First-principles data

Within hybrid DFT (HSE06), In2SbP [P-4m2] (remark: doubtful: it includes the strain energy of another functional's geometry) is found to have an energy of mixing from InP and InSb in the F-43m structure of 52.36 meV/atom.
Within DFT (LDA), ordered InSb0.25P0.75 [P-43m, No. 215] is found to have an energy of mixing from InP and InSb in the F-43m structure of 41.27 meV/atom.